formula	symmetry	case	method	remark	result
aluminum arsenide (AlAs)	No. 216	slip by 1/2[1-10] on the (111) plane, shuffle plane, n-type with a carrier density of 10×10²⁰ cm⁻³	LDA on r2SCAN geometries	not checked against measurements	unstable SFE with both in-plane and out-of-plane relaxation 789 mJ/m²
substrate-free HfO2 film 6 cation layers thick, cut parallel to the (101) plane of the tetragonal P42/nmc crystal	-	indexed on a 3.6 × 3.6 × 5.2 Å cell, bare, doped with 1 Zr for Hf per 45 Å² cell, dopants in the second cation layer	r2SCAN on r2SCAN+rVV10 geometries	not checked against measurements; the doped film is only metastable	solution energy (taking up monoclinic ZrO2 and giving off monoclinic HfO2) -0.050 eV per Zr; dopant-induced shift in the vacuum-level step ΔE_vac (dopant side minus far side) 0.00 eV
gas-phase reaction Ru(tmm)(CO)3 → Ru(CO)3 + tmm	-	tmm: trimethylenemethane	a collision-limit estimate on ωB97M(2)//PBE0-D3(BJ) with Lindemann falloff	not checked against measurements; far from the other functionals; a species has a lower, rearranged form; the products need a change of spin	log₁₀ kub (s⁻¹), upper bound at T = 300 °C and p(N2) = 100 Pa -22.5
Si2H6* → SiH3SiH2* + H* on Mo(110) already carrying 8.9 × 10¹⁴ Cl adatoms/cm²	-	supercell area of 1.12 nm²	harmonic transition-state theory on r2SCAN+rVV10//rev-vdW-DF2	the same calculation in rev-vdW-DF2 missed its lab check on clean surfaces' barriers; an adsorbed state may be short-lived; the layer rearranges into a higher form than its reference, and a lower one may exist; the barrier may be far too high, as the top wasn't joined to the reactant; getting through the layer probably has a higher barrier; no saddle, as the path falls straight to the products	lg(k_fwd/s⁻¹) at 200 °C 5.7; lg(k_fwd/s⁻¹) at 300 °C 6.4; lg(k_fwd/s⁻¹) at 400 °C 7.0
N on O's site in amorphous In-Ga oxide (In:Ga = 2:1)	-	at an O site originally bonded to Ga at 1.81 Å, In at 2.14 Å, In at 2.28 Å, Fermi level at the conduction band minimum, against ½N2 and ½O2	DFT (r2SCAN)	a learned potential made the glass; not checked against measurements, and a related check on crystals missed; a single hole may be bound too weakly; one site in one model	formation energy in charge state 0 4.38 eV
beta-silicon nitride	No. 176	B_Si, charge 0, Cs symmetry, local vibrational mode: the highest of 2, in a phonon gap	RPBE at r2SCAN's lattice	its lab check passed, but had no case like this	harmonic wavenumber for a supercell of 84 lattice sites with single-k-point sampling 822 1/cm
amorphous HfO2 film surface with an areal OH density of 6.7/nm²	-	reaction [C2H5O]* + Hf(OtBu)4 → OtBu* + [C2H5O]Hf(OtBu)3 (Hf(OtBu)4 = tetrakis(tert-butoxo)hafnium) at a full inhibitor layer of ethanol (bound by EtOH + OH* → C2H5O* + H2O; 5.9 per nm²), 1.19 nm² slab cell, gas phase at 10 Pa	transition-state theory on r2SCAN+rVV10	not checked against measurements; crowded by its periodic images; from a constrained structure, not a true saddle; in the adsorbed product the ligand only bridges to the surface; one patch of a glass that a learned potential made; the constraint may raise the top; the separated products may be too high; with estimated vibrations	log10 of the site-normalised net rate (s⁻¹) at 150 °C, parallel reactions not considered -31.6; log10 of the site-normalised net rate (s⁻¹) at 250 °C, parallel reactions not considered -27.1; log10 of the site-normalised net rate (s⁻¹) at 350 °C, parallel reactions not considered -24.1
zirconium nitride (ZrN)	No. 225	Pt_i	PBEsol on r2SCAN geometries	not checked against measurements; it pushes an atom of N off its site	dissolution energy of Pt, referenced to bulk Pt 8.53 eV
clean Cu(111) surface	-	reaction [C6H13S]* + HfCl4 → Cl* + [C6H13S]HfCl3 at a full inhibitor layer of hexanethiol (bound by HexSH → C6H13S* + ½ H2; 6.1 per nm²), 1.48 nm² slab cell, gas phase at 10 Pa	transition-state theory on optB88-vdW//r2SCAN+rVV10	not checked against measurements; from a constrained structure, not a true saddle; the final products' energy is unknown; with estimated vibrations	log10 of the site-normalised net rate (s⁻¹) at 150 °C, parallel reactions not considered -40.9; log10 of the site-normalised net rate (s⁻¹) at 250 °C, parallel reactions not considered -33.1; log10 of the site-normalised net rate (s⁻¹) at 350 °C, parallel reactions not considered -27.7
gaseous In(NH3)⁻	-	triplet, in loosely held pieces, anion of: ammineindium	PBE0-D3(BJ)//ωB97X-D3(BJ)	the singlet is spin-contaminated, so the true gap is probably about twice this	relative electronic energy of the singlet (triplet = 0) 0.16 eV
amorphous In-Ga-Zn oxide (In:Ga:Zn = 10:1:1)	-	O atom (bonded to 3 In; 3.19 Å from the defect) at an O vacancy holding one H (charge +1; as H on metal; the missing O was bonded to 3 In and 1 Zn; nearest metals In at 2.1 Å, In at 2.2 Å, Zn at 2.4 Å, In at 2.8 Å and In at 3.4 Å)	DFT (r2SCAN)	not checked against measurements; a learned potential made the glass; without the cell's charged background, about 0.2 eV higher per unit of positive charge; with the core hole its sign may differ	initial-state O 1s core-level binding energy shift relative to the O average in the defect-free film 0.18 eV; initial-state contribution to the O 1s binding energy shift, referenced to the same atom with no defect present 0.19 eV
gas-phase electron-impact dissociative ionization Cu(PH3) + e⁻ → PH3⁺ + Cu + 2e⁻	-	-	r2SCAN-D4//ωB97X-D3(BJ)	not checked against measurements	Eth (thermochemical, 0 K) 10.44 eV